Within vdW-DF-cx, AgSbCl4 (space group C2/m) (+3% biaxial strain parallel to (100), zero out-of-plane strain) is found to have an energy relative to the unstrained cell of 6.458 meV/atom and a mean in-plane stress, positive in tension of 1.212 GPa.

cubic perovskite barium stannate (+1% (111) biaxial strain) was studied in PET-OMAD-S (machine-learned potential), where its energy relative to the unstrained cell equals 2.566 meV/atom and its mean in-plane stress, positive in tension equals 2.888 GPa.

Within PET-OMat-S+D3(BJ) (machine-learned potential), Si3As3N (space group P6_3/m) (+3% (0001) biaxial strain) is found to have an energy relative to the unstrained cell of 10.66 meV/atom and a mean in-plane stress, positive in tension of 3.035 GPa.

2H-silicon carbide (shear strain of +1.5% between the [1-100] and [0001] directions) was studied in CHGNet 0.3.0 (machine-learned potential), where its energy relative to the unstrained cell equals 0.326 meV/atom and its shear stress equals 0.681 GPa.

Within PET-MAD-S 1.6 (machine-learned potential), 6H-barium titanate (under uniaxial strain of +2% in the [1-100] direction) is found to have an energy relative to the unstrained cell of 3.642 meV/atom and a uniaxial stress, positive in tension of 4.370 GPa.

Within PBE, Mg10TlGa (space group C2) (-3% biaxial strain in the (001) plane) (remark: doubtful) is found to have an energy relative to the unstrained cell of 7.687 meV/atom.

Within r2SCAN, sodium germanate (Na2GeO3) (space group Cmc2_1) (-3% (001) biaxial strain) is found to have an energy relative to the unstrained cell of 11.55 meV/atom and a mean in-plane stress, positive in tension of -4.525 GPa.

the Co-Pt-Ni-Cu compound CoPt3Ni2Cu6 (space group Pmm2) (+2.4% biaxial strain parallel to (100), zero out-of-plane strain) was studied in PET-OMat-S (machine-learned potential), where its energy relative to the unstrained cell equals 16.23 meV/atom and its mean in-plane stress, positive in tension equals 8.070 GPa.

Within PET-OMat-S+D3(BJ) (machine-learned potential), ordered WS0.75Se1.25 (space group Cm) (uniaxially strained by +3% along [010], zero transverse strain) is found to have an energy relative to the unstrained cell of 10.32 meV/atom and a uniaxial stress, positive in tension of 5.559 GPa.

ordered Si0.5Ge0.25Sn0.25 (space group R3m) (under uniaxial strain of -1.5% in the [11-20] direction) was studied in GFN1-xTB (tight binding), where its energy relative to the unstrained cell equals 1.649 meV/atom and its uniaxial stress, positive in tension equals -1.356 GPa.

Within MACE-MPA-0 (machine-learned potential), HfZrSi2O8 (space group I-4m2) (+1% (110) biaxial strain) is found to have an energy relative to the unstrained cell of 2.189 meV/atom and a mean in-plane stress, positive in tension of 3.146 GPa.

Within PBE+D4, Cd2Hg2SeSTe2 (space group Pmm2) (-1.5% (010) biaxial strain) is found to have an energy relative to the unstrained cell of 2.984 meV/atom and a mean in-plane stress, positive in tension of -1.006 GPa.

Within PBE, CuPt-ordered In0.5Ga0.5As (space group R3m) (+2% (0001) biaxial strain) is found to have an energy relative to the unstrained cell of 7.138 meV/atom and a mean in-plane stress, positive in tension of 2.140 GPa.

tetragonal cesium lead iodide (-4.5% (001) biaxial strain) was studied in vdW-DF2, where its energy relative to the unstrained cell equals 27.30 meV/atom and its mean in-plane stress, positive in tension equals -2.110 GPa.

GaAlO3 (gallium aluminum oxide) (space group Cm) (-2% (001) biaxial strain) was studied in PBEsol, where its energy relative to the unstrained cell equals 8.878 meV/atom and its mean in-plane stress, positive in tension equals -6.755 GPa.

Within PET-MAD-S 1.6 (machine-learned potential), a 2D sheet of boron nitride (BN) (+2.4% uniaxial strain along the shortest lattice vector, other dimensions fixed) is found to have an energy relative to the unstrained cell of 12.21 meV/atom and a uniaxial stress, positive in tension of 5.842 N/m.

Mg4GeSiO8 (space group P3m1) (under uniaxial strain of +0.8% in the [0001] direction) was studied in rigid-ion Morse (force field), where its energy relative to the unstrained cell equals 0.602 meV/atom and its uniaxial stress, positive in tension equals 2.193 GPa.

Within PET-OMAD-S (machine-learned potential), Zn3InAlO6 (zinc indium aluminum oxide) (space group R3m) (-3% (0001) biaxial strain) is found to have an energy relative to the unstrained cell of 18.16 meV/atom and a mean in-plane stress, positive in tension of -8.807 GPa.

trigonal Te (space group P3121) (+2.4% biaxial strain in the (0001) plane) was studied in PET-OMAD-S+D3(BJ) (machine-learned potential) (remark: doubtful: it relaxed to a cell whose proportions differ from the given one's by over 8%), where its energy relative to the unstrained cell equals -0.130 meV/atom and its mean in-plane stress, positive in tension equals -0.056 GPa.

MnSn2 (space group I4/mcm) (-2.25% biaxial strain in the (100) plane) was studied in PBEsol (remark: doubtful), where its energy relative to the unstrained cell equals 14.53 meV/atom.

MnCoNi2 (space group Pmmm) (-3.6% uniaxial strain along [100], other dimensions held) was studied in PBEsol (remark: doubtful), where its energy relative to the unstrained cell equals 17.82 meV/atom.

Ge3SiO8 (space group R-3) (-2.4% biaxial strain in the (0001) plane) was studied in SevenNet-l3i5 (machine-learned potential), where its energy relative to the unstrained cell equals 17.14 meV/atom and its mean in-plane stress, positive in tension equals -13.72 GPa.

Within rVV10, a 2D sheet of carbon (C) (in-plane strain: -3%, biaxial) is found to have an energy relative to the unstrained cell of 65.75 meV/atom and a mean in-plane stress, positive in tension of -14.18 N/m.

Within PET-OMAD-S (machine-learned potential), the W-Ag compound W6Ag (space group Fmmm) (+1.6% (100) biaxial strain) is found to have an energy relative to the unstrained cell of 8.525 meV/atom and a mean in-plane stress, positive in tension of 5.304 GPa.